Calculated properties

RPBE-D3//r2SCAN+rVV10 gives Pt(MeCp)Me3 adsorbed on chlorinated monoclinic HfO2(-111), with 2.3 terminal Cl and 6.9 bridging Cl per nm² (0.76 intact molecules per nm²) (remark: not checked against measurements) an adsorption energy E_ads (negative = exothermic) of -0.62 eV.

r2SCAN predicts that an O atom (bonded to 3 Ga; 3.68 Å from the defect) at an O vacancy holding two H (charge +2; as one H on metal and a hydroxyl; the missing O was bonded to 2 Ga and 2 Zn; nearest metals Ga at 1.8 Å, Zn at 2.6 Å, Zn at 2.9 Å, Ga at 3.0 Å and Zn at 3.1 Å) in amorphous Ga-Zn oxide (Ga:Zn = 1:1) (remark: such values missed their lab check; a learned potential made the glass) has a C_Q(¹⁷O) of 5.53 MHz and an asymmetry parameter of the nuclear quadrupole interaction of 0.60.

transition-state theory on r2SCAN+rVV10 gives the reaction La-O + H2O → La-OH + H-O of one molecule with one La-O bond in non-crystalline LaAlO3 (one representative scissile bond (2.48 Å), attacked La centre bound to 8 O, leaving-group O bound to 4 La at 94°, 98° and 147° to the scissile bond) (remark: not checked against measurements; a learned potential made the glass; other bonds change too; the search is unsure in glasses with a metal; the attacked bond doesn't fully break; no tunnelling or back reaction) a lg k at 400 °C (rate constant k in s⁻¹, reactant molecule already beside the bond) of 12.1, a log₁₀ of the pseudo-first-order rate constant per bond in s⁻¹, in equilibrium with gas at 1 bar and 400 °C of 5.1, a lg k at 900 °C (rate constant k in s⁻¹, reactant molecule already beside the bond) of 12.5 and a log₁₀ of the pseudo-first-order rate constant per bond in s⁻¹, in equilibrium with gas at 1 bar and 900 °C of 5.0.

harmonic transition-state theory on r2SCAN+rVV10//rev-vdW-DF2 gives the reaction hfac* → CHC(CF3)O* + CF3CO* on Ir(211) (hfac: hexafluoroacetylacetonate) (remark: the same calculation in rev-vdW-DF2 missed its lab check on barriers) a log₁₀ of the forward rate constant kf (s⁻¹) at 200 °C of 6.6, a log₁₀ of the forward rate constant kf (s⁻¹) at 300 °C of 7.7, a log₁₀ of the forward rate constant kf (s⁻¹) at 400 °C of 8.6 and a log10 of the reverse rate constant in s⁻¹ at 300 °C, per site at unit coverages of 2.6.

r2SCAN+rVV10 predicts that Ga0.75Sc0.25N (wurtzite), Al content 33.3% of cation sites (zero external stress, single Ga20Al16Sc12N48 SQS cell, concerted ferroelectric switching via layered hexagonal geometry) (remark: not checked against measurements) has a ferroelectric switching energy barrier of 209.2 meV per formula unit and a ΔE(reversed − initial), same dopant site occupancy of 2.5 meV per formula unit.

HSE06-D3(BJ)//r2SCAN+rVV10 gives the reaction [C2H3O2]* + HfCl4 → Cl* + [C2H3O2]HfCl3* at a full inhibitor layer of acetic acid (bound by AcOH + OH* → C2H3O2* + H2O; 5.7 per nm²), less one molecule per cell, on wurtzite CoO(0001) with 5.7 bridging OH per nm² (a model of native cobalt oxide) (in-plane cell area 1.40 nm²) (remark: not checked against measurements; from a constrained structure, not a true saddle; the constraint may raise the top) a transition-state energy relative to the separated reactants of -0.56 eV and an Ea from the adsorbed state of 1.65 eV.

PBEsol gives 1T-HfTe2 (P-3m1) (r2SCAN structure) (remark: without dispersion, so weakly bound layers or chains may lie too far apart; it has a gap, or nearly one, in some functional, so may be no metal; the lattice has imaginary phonons at 295 K in one or more functionals) a Sharvin conductance per unit area through the (0001) plane of 0.0374 ×10¹⁵ S/m², a Sharvin conductance per unit area through the (10-10) plane of 0.122 ×10¹⁵ S/m², a Sharvin conductance per unit area through the (11-20) plane of 0.124 ×10¹⁵ S/m² and a Sharvin conductance per unit area through the (10-11) plane of 0.113 ×10¹⁵ S/m².

r2SCAN gives tetragonal (P42/nmc) Hf0.5Zr0.5O2 with Yb on 6.25% of the cation sites and compensating vacancies on 1.56% of the O sites (stress-free, one quasi-random Hf15Zr15Yb2O63 cell) (remark: the same calculation in r2SCAN+rVV10 missed its lab check) an E − E_Pca2_1 of 27.1 meV per formula unit.

PBEsol gives the band of the bend of OH bonded to two Al (the highest in wavenumber of 3 such; one mode per cell) at the reacting site after the step O-H* + SiMe3Cl → O-SiMe3* + HCl on hydroxylated α-Al2O3(0001) surface with 15.3 bridging OH groups per nm² (1.4 nm² per periodic cell) (remark: not checked against measurements; the product may have lower forms; rough, from few k-points) a per-cell infrared absorption intensity summed over x and y in the surface plane of 390 km/mol.

PBE0-D3(BJ)/SMD//B3LYP-D4 predicts that the aqueous cleavage of the Si-N bond of Si(NHSiH3)2F-NHSiH3 (a cluster model of silicon nitride) by OH⁻ (3 further explicit waters, etchant at 1 mol/L, associative path) (remark: this method missed its lab check; in ωB97M-V/SMD it lies below a neighboring minimum, so is no barrier from that side) has a relative Gibbs energy of TS2 (hydrogen transfer, 25 °C, separated reactants as zero) of 21.3 kJ mol⁻¹.

harmonic transition-state theory on RPBE//rev-vdW-DF2 gives the reaction CuCl* + Si* → Cu* + SiCl* on Cu(111) (remark: the saddle is only one stage's, and another may be higher; DFT didn't follow the whole path) a log10 of the reverse rate constant in s⁻¹ at 300 °C, per site at unit coverages of 8.8.

r2SCAN+rVV10 gives polar orthorhombic (Pca21) Hf0.5Zr0.5O2 with Sr on 3.12% of the cation sites and compensating vacancies on 1.56% of the O sites ((111) film at +3% biaxial strain, one quasi-random Zr16Hf15SrO63 cell, single domain, axis 1 the long one and 3 along the polarization as counted from fluorite) (remark: not checked against measurements; functionals disagree widely) a piezoelectric modulus e33 of -1.58 C/m2.

ωB97X-D3(BJ) predicts that gaseous W(OH) (name: hydroxotungsten) (remark: a ground state's spin is unsure) has a ZPE of 0.325 eV.

LDA on r2SCAN+rVV10 geometries gives the 180° domain wall on the (11-20) plane in wurtzite MgTe (armchair-type inversion domain boundary (IDB)) (remark: not checked against measurements) a DW energy of 84.5 mJ/m² and an areal energy barrier for rigid domain-wall motion by one step of 83.6 mJ/m².

r2SCAN gives an In atom (bonded to 6 O; to 5 O without the defect; 2.76 Å from the defect) at interstitial H (charge -1; as a hydroxyl; nearest metals In at 2.5 Å, In at 2.6 Å, In at 2.8 Å, In at 2.8 Å and Zn at 3.4 Å) in amorphous multicomponent oxide with In, Ga and Zn cations in a mole ratio of 10:1:1 (remark: not checked against measurements; a learned potential made the glass; it may ionize in a larger cell; metals trap two of the electrons, and in HSE06 such forms are almost never as stable as charge +1; without the cell's charged background, about 0.2 eV higher per unit of positive charge; with the core hole its sign may differ) an In 1s binding energy shift in the initial-state approximation, relative to the In mean in the pristine film of 0.00 eV and an initial-state In 1s core-level binding energy shift relative to the same atom in the defect-free structure of 0.21 eV.

ωB97M-V//r2SCAN+rVV10 predicts that the reaction [C8H11O2Si]* + Ru(tmm)(CO)3 → [C8H11O2Si]Ru(tmm)(CO)2* + CO (Ru(tmm)(CO)3 = tricarbonyl(trimethylenemethane)ruthenium) at a full inhibitor layer of trimethoxy(phenyl)silane (bound by SiPh(OMe)3 + H* → SiC8H11O2* + CH4O; 2.1 per nm²), less one molecule per cell, on a-SiO2 slab with 4.1 surface OH per nm² (in-plane cell area 1.45 nm²) (remark: not checked against measurements; an unconfirmed saddle; one patch of a glass that a learned potential made; the reference layer relaxed to a lower form; the slab has a lower form) has a transition-state energy relative to the separated reactants of 1.48 eV and an Ea from the adsorbed state of 2.31 eV.

r2SCAN+rVV10 gives the antipolar Pbca phase of HfO2 with 6.25% of the cations replaced by Ce, layer by layer, in adjacent cation planes normal to the b axis of the ferroelectric phase (Hf30Ce2O64 supercell, cell shape and volume relaxed to zero stress) an average effective coordination number of Ce of 6.8, a mean bond length around Ce of 2.264 Å, an average effective coordination number of Hf of 6.9, a mean bond length around Hf of 2.137 Å, an average effective coordination number of O of 3.4 and a mean bond length around O of 2.140 Å.

r2SCAN+rVV10//rev-vdW-DF2 gives CH3* + O* → CH2* + OH* on Ni(111) (remark: not checked against measurements) a surface reaction energy ΔE, each adsorbate in its own cell of 0.16 eV.

RPBE ΔSCF on r2SCAN+rVV10 geometries predicts that a Si atom (in SiH2; bonded to 2 H, and to 4 Mo of the surface) of the adsorbed product of the step SiH2Cl* → SiH2* + Cl* (earlier: SiH2Cl2 dissociates at its bond to Cl) on bare (110)-oriented molybdenum surface (coverage 0.89 × 10¹⁴ cm⁻²) (remark: its lab check passed, but had no case like this; the product may have lower forms) has a Si 2p3/2 BE (vs. EF, one-point calibration to experiment) of 99.20 eV.

ωB97M-V//ωB97X-D3(BJ) gives gaseous NbCl4(NHMe) (name: tetrachloro(methylamido)niobium) a Nb(4d) character of the attached electron's orbital at the anion's equilibrium geometry of 73 %, a Cl(3p) character of the attached electron's orbital at the anion's equilibrium geometry of 18 %, a fraction of the excess-electron orbital not spanned by the occupied free-atom shells at the anion equilibrium geometry of 6 % and a r_rms of the extra electron's orbital in the relaxed anion of 1.6 Å.

r2SCAN on r2SCAN+rVV10 geometries predicts that a free-standing (100) slab of antipolar orthorhombic (Pbca) ZrO2 with 6 cation layers (Miller indices referred to a 10.1 × 5.3 × 5.1 Å cell, 3 H2O adsorbed per 27 Å² surface cell on each side) (remark: not checked against measurements; some molecules are loosely bound and turn easily; sensitive to the arrangement of H) has an absolute electrostatic potential energy difference between the vacuum regions on either side of the slab of 0.01 eV.

HSE06 ΔSCF on r2SCAN+rVV10 geometries predicts that an O atom (bonded to H and Si) of gaseous tris(tert-butoxy)(hydroxy)silane (Si(OH)(OtBu)3) (isolated gas-phase molecule) has an O 1s core ionization energy (vacuum-level reference, calibrated using one measured peak) of 538.07 eV and an O 1s CLS relative to O coordinated to 2 H in an isolated H2O molecule of -1.83 eV.

PBEsol on rescaled r2SCAN geometries gives the bound S–vacancy pair, with the vacancy on the Al site, in RuAl (Pm-3m, cubic) (sulfur with 8 Ru and 6 Al in its coordination shell) (remark: not checked against measurements; the lone vacancy reconstructs, with one Ru atom moved from its own site to a site of Al) a ZPE-uncorrected E_bind(S_i–vacancy) with attraction taken as positive of 5.48 eV and a trapping energy of interstitial sulfur at the vacancy (positive if trapping is favourable, including r2SCAN zero-point energy) of 5.53 eV.

rev-vdW-DF2 predicts that an adatom of Si on free-standing monolayer 2H-MoSe2 (remark: the same atoms are lower as another defect; not checked against measurements) has a binding energy of the free neutral atom to the sheet (positive if bound) of 1.34 eV.

HSE06 predicts that gallium-site vanadium in InGaZnO4 (P2/m, monoclinic) (cation-ordered phase, lowest-total-energy configuration at each defect charge) (remark: the supercell may bias an open shell's anisotropy; not checked against measurements) has a formation energy change ΔE_form at the VBM for defect charge +1 and a -1.5% hydrostatic change in cell volume of 43 meV, a formation energy change ΔE_form at the VBM for defect charge +1 and a +1.5% hydrostatic change in cell volume of -40 meV, an E_form(ε_biax = -2%) − E_form(ε_biax = 0), (001) plane, q = +1, EF = EV of -141 meV, an E_form(ε_biax = +2%) − E_form(ε_biax = 0), (001) plane, q = +1, EF = EV of 146 meV, a strain-induced shift in formation energy for charge state q = +1 with EF at the valence band maximum, uniaxial stress along [100], ε = -1% of -14 meV and a strain-induced shift in formation energy for charge state q = +1 with EF at the valence band maximum, uniaxial stress along [100], ε = +1% of 12 meV.

B2GP-PLYP-D3(BJ)//ωB97X-D3(BJ) gives dissociative electron attachment to gas-phase NH2 yielding H⁻ and NH (remark: not checked against measurements) a thermochemical threshold Eth(0 K) of 3.38 eV.

r2SCAN + Boltzmann transport with a constant mean free path predicts that AuCu3-type YPd3 (DFT-r2SCAN optimised crystal structure) (remark: not checked against measurements) has a three-axis-averaged transverse orbital Δρ/ρ(0) at Bℓ = 100 T nm (ℓ the mean free path) of 0.24 %, a three-axis-averaged transverse orbital Δρ/ρ(0) at Bℓ = 1000 T nm (ℓ the mean free path) of 14 %, a three-axis-averaged longitudinal orbital magnetoresistance at Bλ = 100 T·nm of 0.19 % and a three-axis-averaged longitudinal orbital magnetoresistance at Bλ = 1000 T·nm of 10 %.

HSE06 on r2SCAN geometries predicts that an O atom (bonded to 1 Ga and 3 Zn; 2.84 Å from the defect) at an O vacancy (charge 0; the missing O was bonded to 1 In, 2 Ga and 1 Zn; nearest metals Ga at 1.6 Å, Ga at 1.7 Å, Zn at 1.8 Å, In at 2.8 Å and Ga at 3.2 Å) in amorphous In-Ga-Zn oxide (In:Ga:Zn = 1:3:6) (remark: such values missed their lab check; a learned potential made the glass) has a C_Q(¹⁷O) of -2.91 MHz.

r2SCAN+rVV10 gives the reaction 2 As (top layer) → As2(g) + a dimer vacancy (desorption of a group V dimer) at the two atoms of one dimer (bare As and bare As) on clean GaAs(001)-β2(2×4), strained by +3.0% in its plane (outermost-layer dimer, 2.71 nm² slab cell) (remark: not checked against measurements; for the first to leave a perfect terrace) an energy of reaction to the separated products of 3.56 eV.

ωB97M-V//ωB97X-D3(BJ) predicts that the gas-phase dissociative electron attachment e⁻ + AlMe(OMe) → Al(OMe) + CH3⁻ (remark: not checked against measurements) has a thermochemical threshold Eth(0 K) of 1.19 eV.

r2SCAN-D4/SMD//B3LYP-D4 predicts that HF-induced splitting of Si(OH)3-OSiH3 (SiO2 model cluster) at its Si–O bond under aqueous conditions (associative pathway, 2 additional explicit waters, etchant concentration 1 mol/L) (remark: this method missed its lab check) has a ΔG of the reactant complex vs. separated reactants (25 °C) of 14.1 kJ mol⁻¹, a Gibbs energy change at 25 °C on going from the separated reactants to transition state 1 (Si-F formation accompanied by 2 H transfers) of 52.0 kJ mol⁻¹, a Gibbs free energy of the first intermediate (adduct) relative to the separated reactants at 25 °C of 40.3 kJ mol⁻¹, a Gibbs free energy of the second intermediate (adduct) relative to the separated reactants at 25 °C of 35.3 kJ mol⁻¹ and a ΔG of the product complex vs. separated reactants (25 °C) of 7.5 kJ mol⁻¹.

DD-r2SCAN gives the hydrogen-vacancy pair (H_i–V_Ga) in alpha-GaN (ground-state configuration in each charge state) (remark: not checked against measurements) a transition level ε(-1/-2) measured from the VBM of 2.07 eV, a pressure coefficient of ε(-1/-2) − EV of 1 meV/GPa and a pressure coefficient of the (-1/-2) transition level relative to the conduction band, as depth below the CBM of 37 meV/GPa.